Simulation summary

compound & symmetry & case & theory & remark & result \\
\hline
rutile stannic oxide & - & C-on-O substitution, net moment 0 μB in the +4 state and 1 μB in the +3 state, metastable atomic configuration in the +4 and +3 states & HISS + one-dimensional multiphonon theory with HSE06 coupling & it has rearranged away from the named sites; one charge is never the lowest (negative U); the same atoms are lower as another defect; an unsure charge correction; from an extrapolated curve; such values missed their lab check badly, and real capture can be far faster & direct multiphonon capture cross-section at 300 K (electron capture at charge +4) 1.3e-13 cm² \\
Al(C2H5)2(EtCp) adsorbed on Al-terminated NiAl(100) & - & - & RPBE//rev-vdW-DF2 & the same calculation in rev-vdW-DF2 missed its lab check on binding energies; an adsorbate's ring lies on the surface, and has nearly left its metal; some starts fell apart, so it may be short-lived & harmonic free energy of adsorption at 10 Pa (200 °C) 0.65 eV; harmonic free energy of adsorption at 10 Pa (300 °C) 1.00 eV; harmonic free energy of adsorption at 10 Pa (400 °C) 1.33 eV \\
Si2CN4 & Aea2 & Co on Si's site & HSE & a further charge may be stable; this method missed its lab check & highest stable charge 1 e; lowest stable charge -2 e \\
individual N atom on the (211) surface of Mo & - & - & transition-state theory on r2SCAN+rVV10 & this method missed its lab check on barriers; the slab's magnetism may be an artefact & rate per path of hopping in the easiest direction (25 °C) 100 s⁻¹; rate per path of hopping in the easiest direction (100 °C) 16000 s⁻¹; rate per path of hopping in the easiest direction (250 °C) 5.4e+06 s⁻¹; rate per path of hopping in the easiest direction (400 °C) 1.3e+08 s⁻¹ \\
α-Al$_2$O$_3$(0001) surface without adsorbates & - & band of the rock of CH3 bonded to Si (the highest in wavenumber of 4 such; 3 modes per cell) at the reacting site after the step SiMe3Cl → SiMe3* + Cl*, computational cell 1.4 nm² in area & r2SCAN+rVV10 & such values missed their lab check in r2SCAN+rVV10; other bonds also changed, which the equation doesn't show; the product may have lower forms & harmonic wavenumber (intensity-weighted mean) 860 cm-1; harmonic wavenumber with D in place of H 729 cm-1 \\
clean β-Ga$_2$O$_3$(010) surface & - & O atom (bonded to H and C, and to Ga of the surface; donating an H bond to O) of intact adsorbed hexafluoroacetylacetone (enol), coverage = 0.73/nm2 & r2SCAN+rVV10 & the surface is metastable, as it has a lower form; at best metastable, as a reacted form is lower; a bond of the surface opens & bond length O-H 1.07 Å; bond length O-C 1.37 Å; bond length O-Ga (to the surface) 2.02 Å; hydrogen-bond length from H to its acceptor (donated to O) 1.37 Å; height above the adsorbate-free surface's top heavy atom 1.6 Å \\
bixbyite indium sesquioxide & Ia$\bar{3}$ & pair made of a Sn-on-In substitution and a Mg-on-In substitution, charge +1, spin 1/2, on the In site with 6 O at a mean 2.18 Å and the In site with 6 O at a mean 2.19 Å, about C1 symmetry, nucleus: In with 6 O at 2.11 to 2.29 Å, 2.29 Å from the atom with the most spin & DD-PBE0 on HSE06 geometries & - & quadrupole coupling eQVzz/h of ¹¹⁵In 183 MHz; net spin on the atom (in its Voronoi cell) -0.005 electrons \\
*CH$_2$CH → *CH$_2$C + *H over Ir(100) & - & - & RPBE//rev-vdW-DF2 & not checked against measurements & reaction energy (each species adsorbed separately) -0.25 eV \\
Ru transport along the coincidence interface of Rh(111) with SiO$_2$(0001) (α-quartz, O-terminated) & - & 13:4 supercell match, relative rotation 13.9°, with the strain (-1.5% and -1.5%) applied to SiO$_2$ & r²SCAN & this method missed its lab check; an idealized interface & migration barrier of the pair of substitutional Ru and a vacancy on Rh sites (along [-101]) 2.40 eV; migration barrier of the pair of substitutional Ru and a vacancy on Rh sites (along [1-21]) 2.40 eV; migration barrier of the Ru interstitial or interstitialcy (along [-101]) 2.01 eV; migration barrier of the Ru interstitial or interstitialcy (along [1-21]) 2.01 eV \\
Mo3Al & Pm-3n & He trapped at a vacancy of Al, He next to 12 Mo & r²SCAN & - & Bader charge of He -0.13 e; Bader volume of He 5.1 Å³ \\
rock salt ZnO with Na on 4.17% of the cation sites and Al on 4.17% of the cation sites & - & stress-free, one quasi-random Zn44Na2Al2O48 cell & HSE06 on r2SCAN+rVV10 geometries & the same calculation in r2SCAN+rVV10 missed its lab check & energy relative to the wurtzite phase 230.1 meV per formula unit \\
rutile titania & - & Ni-on-Ti substitution, charge -2, spin 1, about D2h symmetry, nucleus: Ti with 6 O at 1.87 to 2.01 Å, 2.9 Å from the atom with the most spin, mean of 2 alike & r2SCAN on HSE06 geometries & not checked against measurements & quadrupole coupling eQVzz/h of ⁴⁷Ti 20.1 MHz \\